Simulation summary

r²SCAN+rVV10 gives the reaction O-H* + MoCl5 → O-MoCl4* + HCl at a full inhibitor layer of 3-hexyne (bound by hexyne + H* → C6H11*; 2.5 per nm²) on amorphous HfO2 with 6.7×10¹⁴ OH/cm² (cell footprint 1.19 nm²) (remark: an unconfirmed saddle; one patch of a glass that a learned potential made) a reacting H-Cl distance at the transition state of 1.38 Å, a reacting Mo-O distance at the transition state of 1.88 Å, a reacting O-H distance at the transition state of 1.59 Å and a reacting Mo-Cl distance at the transition state of 2.68 Å. r²SCAN+rVV10 predicts that the reaction O-H* + MoO2Cl2 → O-MoO2Cl* + HCl at a full inhibitor layer of chlorotrimethylsilane (bound by SiMe3Cl + H* → SiC3H9* + HCl; 2.7 per nm²) on amorphous Al2O3 with 7.2 OH per nm² (1.11 nm² cell) (remark: one patch of a glass that a learned potential made; the slab has a lower form) has a reacting H-Cl distance at the transition state of 1.44 Å, a reacting Mo-O distance at the transition state of 1.93 Å, a reacting O-H distance at the transition state of 1.36 Å and a reacting Mo-Cl distance at the transition state of 2.84 Å. r²SCAN+rVV10 gives the reaction O-H* + HfCl4 → O-HfCl3* + HCl at a full inhibitor layer of butylphosphonic acid (bound by BuPO3H2 + OH* → PC4H10O3* + H2O; 3.4 per nm²) on amorphous SiO2 with 4.1×10¹⁴ OH/cm² (cell footprint 1.45 nm²) (remark: an unconfirmed saddle; one patch of a glass that a learned potential made; the slab has a lower form) a reacting H-Cl distance at the transition state of 1.38 Å, a reacting Hf-O distance at the transition state of 2.27 Å, a reacting O-H distance at the transition state of 1.59 Å and a reacting Hf-Cl distance at the transition state of 2.62 Å. r²SCAN+rVV10 predicts that the reaction O-H* + HfCl4 → O-HfCl3* + HCl at a full inhibitor layer of 3-hexyne (bound by hexyne + H* → C6H11*; 2.7 per nm²) on amorphous TiO2 with 4.1 OH per nm² (1.46 nm² cell) (remark: an unconfirmed saddle; one patch of a glass that a learned potential made) has a reacting H-Cl distance at the transition state of 1.32 Å, a reacting Hf-O distance at the transition state of 2.08 Å, a reacting O-H distance at the transition state of 1.81 Å and a reacting Hf-Cl distance at the transition state of 3.10 Å. r²SCAN+rVV10 gives the reaction O-H* + MoO2Cl2 → O-MoO2Cl* + HCl at a full inhibitor layer of butylphosphonic acid (bound by BuPO3H2 + OH* → PC4H10O3* + H2O; 4.7 per nm²), less one molecule per cell, on amorphous Ta2O5 with 4.7 OH per nm² (1.27 nm² cell) (remark: one patch of a glass that a learned potential made; the reference layer relaxed to a lower form; the slab has a lower form) a reacting H-Cl distance at the transition state of 1.62 Å, a reacting Mo-O distance at the transition state of 1.96 Å, a reacting O-H distance at the transition state of 1.18 Å and a reacting Mo-Cl distance at the transition state of 4.01 Å. r²SCAN+rVV10 gives the reaction [C6H4N3]H* + HfCl4 → [C6H4N3]HfCl3* + HCl at a full inhibitor layer of benzotriazole (bound by benzotriazole → C6H5N3*; 2.0 per nm²) on bare W(110) (1.48 nm² cell) (remark: an unconfirmed saddle) a reacting H-Cl distance at the transition state of 1.57 Å, a reacting Hf-N distance at the transition state of 2.18 Å, a reacting N-H distance at the transition state of 1.31 Å and a reacting Hf-Cl distance at the transition state of 3.60 Å. r²SCAN+rVV10 predicts that the reaction [C4H8O]H* + MoO2Cl2 → [C4H8O]MoO2Cl* + HCl at a full inhibitor layer of butanal (bound by butanal + H* → C4H9O*; 3.0 per nm²) on monoclinic ZrO2(-111), hydroxylated (4.5 bridging OH per nm²) (cell footprint 1.33 nm²) has a reacting H-Cl distance at the transition state of 1.56 Å, a reacting Mo-O distance at the transition state of 2.25 Å, a reacting O-H distance at the transition state of 1.19 Å and a reacting Mo-Cl distance at the transition state of 3.09 Å. r²SCAN+rVV10 gives the reaction O-H* + MoO2Cl2 → O-MoO2Cl* + HCl at a full inhibitor layer of (dimethylamino)trimethylsilane (bound by SiMe3(NMe2) + H* → SiC3H9* + C2H7N; 2.0 per nm²), less one molecule per cell, on β-Si3N4(0001) surface with OH and NH densities of 6.0 and 6.0 nm⁻², respectively (cell footprint 1.50 nm²) (remark: the slab has a lower form) a reacting H-Cl distance at the transition state of 1.49 Å, a reacting Mo-O distance at the transition state of 1.94 Å, a reacting O-H distance at the transition state of 1.28 Å and a reacting Mo-Cl distance at the transition state of 2.86 Å. r²SCAN+rVV10 gives the reaction [C2H4O]H* + MoCl5 → [C2H4O]MoCl4* + HCl at a full inhibitor layer of ethanol (bound by EtOH → C2H5O* + ½ H2; 4.2 per nm²) on bare Pt(111) surface (cell footprint 1.67 nm²) (remark: the reference layer relaxed to a lower form) a reacting H-Cl distance at the transition state of 1.41 Å, a reacting Mo-O distance at the transition state of 1.97 Å, a reacting O-H distance at the transition state of 1.45 Å and a reacting Mo-Cl distance at the transition state of 2.65 Å. r²SCAN+rVV10 gives the reaction O-H* + MoCl5 → O-MoCl4* + HCl at a full inhibitor layer of bis(dimethylamino)dimethylsilane (bound by SiMe2(NMe2)2 + H* → SiC4H12N* + C2H7N; 1.4 per nm²) on Cu2O(100) surface bearing 5.6 bridging OH groups per nm², representing the native oxide of copper (cell footprint 1.43 nm²) (remark: an unconfirmed saddle) a reacting H-Cl distance at the transition state of 1.55 Å, a reacting Mo-O distance at the transition state of 1.95 Å, a reacting O-H distance at the transition state of 1.24 Å and a reacting Mo-Cl distance at the transition state of 3.79 Å.